Within AM05, Si_{Al} in AlRu₄Sc₂Mg [P4/mmm] (1 of 4 replaced) is found to have a density of electronic states g(E) within roughly 0.4 eV on either side of the Fermi level of 0.987 states/eV per atom.
Within DFT (r2SCAN), PtBaO₃ [C2/m] is found to have an atomic volume of 15.4 Å3/atom.
Within HISS, the Zn₄MoTi₅ (1 1 0) surface [P4/mmm] (t_film = 8.9 Å) is found to have a density of electronic states g(E) within roughly 0.2 eV on either side of the Fermi level of 0.573 states/eV per atom.
Within BEEF-vdW, Ni_{Rh} in ZnPt₂Rh [Cmmm] (1 of 8 replaced) is found to have a density of electronic states g(E) within roughly 0.4 eV on either side of the Fermi level of 0.782 states/eV per atom.
Os₄Sb₄TeS₃ [P1] was studied in hybrid DFT (HSE06), where its average nearest-neighbor distance around S (CN = 4) equals 2.450 Å.
Within r²SCAN+D3(BJ), V8SeS3 [I4mm] is found to have an atomic volume of 14.4 Å3/atom.
Within hybrid DFT (HSE06), BiTlRbCs [Imm2] is found to have a calculated E_gap of 0.19 eV.
Rh_{Pt} (q = 0) in PtRhMo [I4mm] (relative to the pure elements, supercell of 27 atoms) was studied in OFR2 (remark: doubtful: it includes the strain energy of another functional's geometry), where its formation enthalpy equals 0.26 eV.
the GaCoY (101̄0) surface [P6̄2m] (t_film = 11.9 Å) was studied in DFT-PBEsol, where its density of electronic states g(E) within roughly 0.2 eV on either side of the Fermi level equals 0.854 states/eV per atom.
Within BLYP, CuRb₂Cs₃Sb₂ [R3̄m] is found to have a calculated E_gap of 0.62 eV.
Within r²SCAN+SOC, ZnCu₆Pt [P4/mmm] is found to have a density of electronic states g(E) within roughly 0.4 eV on either side of the Fermi level of 0.281 states/eV per atom.
A neutral Te vacancy (site 2 of 2) in La4Te3S [R-3m] (32-atom cell, from the pure elements) was studied in PET-MAD-S 1.6 (machine-learned potential), where its formation enthalpy equals 4.26 eV.
A sheet of HfZrS2Te2 was studied in hybrid DFT (HSE06), where its ionization potential (IP) equals 5.37 eV.
Pt2PTe3 [P-3m1] was studied in DFT (r2SCAN), where its crystallographic density Dx equals 9.393 g/cm^3, its mean distance to the closest neighbouring atom equals 2.592 Å, its a equals 7.915 Å, its lattice constant c equals 5.240 Å and its average nearest-neighbor distance around Pt (CN = 6) equals 2.628 Å.
Pt3Ni5 [R3m] was studied in MEAM (force field), where its Voigt–Reuss–Hill shear modulus equals 76.07 GPa, its VRH-averaged elastic modulus E equals 204.9 GPa, its elastic constant C11 equals 362.4 GPa, its elastic constant C12 equals 177.6 GPa, its elastic constant C13 equals 159.1 GPa and its elastic constant C33 equals 298.2 GPa.
Within DFT-PBEsol, the ZrSc₃ (0001) surface [P6₃/mmc] (t_film = 7.6 Å) is found to have a work function Φ of 3.84 eV.
Si_{S} (site 1 of 3) in 6H-ZnS (1 of 24 replaced) was studied in hybrid DFT (HSE06) (remark: doubtful), where its calculated widest gap in the density of states around EF equals 1.366 eV, its total spin magnetic moment of the cell equals 0.500 μB and its largest atomic spin magnetic moment equals 0.112 μB. Experimentally, undoped ZnS (6H, P63mc) has a band gap of 3.84 eV.
Within DFT (r2SCAN), v_{Sc} (q = 0) (8-fold site) in Sc₅Si₃ [P6₃/mcm] (32-atom simulation cell, Si-rich chemical potentials) is found to have a formation enthalpy of 1.35 eV.
Pt2AgZn2 [P4/mbm] was studied in DFT-PBEsol, where its atomic volume equals 15.2 Å3/atom.
Within DFT-PBEsol, the BiInAg (1 1 0) surface [F4̄3m] (t_film = 12.0 Å) is found to have a surface energy σ of 0.50 J/m2.
Within DFT (r2SCAN), InAl2GaP3Sb [Pm] is found to have a polycrystalline longitudinal sound velocity of 5.654 km/s, a shear sound speed (polycrystalline) of 3.212 km/s and a θD from the mean sound velocity of 369.8 K.
Within MS-PBEl, Ba₃As [R3̄m] is found to have a calculated E_gap of 0.00 eV.
Within DFT (LDA), Ti2Te3 [C2/m] (remark: doubtful: it includes the strain energy of another functional's geometry) is found to have a formation energy of -0.73 eV per atom.
A 2D sheet of Ga₈Te₃Se₅ [Cm] (2-layer-thick film) was studied in r²SCAN-L (remark: doubtful), where its E_vac − E_CBM equals 4.14 eV.
A neutral V-on-Al antisite in V2AlN [R-3m] (28-atom cell) was studied in hybrid DFT (HSE06), where its density of electronic states g(E) within roughly 0.4 eV on either side of the Fermi level equals 0.581 states/eV per atom.
The (010) surface of TaWMo3 [Cm] (8.9 Å film) was studied in DFT (r2SCAN), where its surface energy σ equals 3.08 J/m2.
Within PET-OMat-S (machine-learned potential), Hg₅CdS₂Se₂Te₂ [C2] is found to have a shear sound speed (polycrystalline) of 1.409 km/s and a θD from the mean sound velocity of 149.6 K.
Fe substituting for Mn in YMn4Al8 [I4/mmm] (25% Fe) was studied in DFT (r2SCAN), where its a equals 8.803 Å, its lattice constant c equals 5.137 Å and its lattice volume change on a per-atom basis equals 6.527 %.
Within vdW-DF-C09, V substituting for Zr (site 2 of 2) in Zr3Ni4Bi2Sb2 [Fmm2] (1 in 9) (remark: doubtful: it includes the strain energy of another functional's geometry) is found to have a substitutional energy of 2.42 eV.
RhCo₃Nb₄ [Fmm2] was studied in mBEEF, where its density of electronic states g(E) within roughly 0.4 eV on either side of the Fermi level equals 0.993 states/eV per atom.
Within r²SCAN+rVV10, a 2D sheet of Ga₂Mg₂S₅ [P3̄m1] (layer count 1) is found to have an energy of cleavage of 0.26 J/m2.
Within DFT-PBEsol, Pd₂MoGe₃ [Pmc2₁] is found to have a θD from the mean sound velocity of 384.4 K.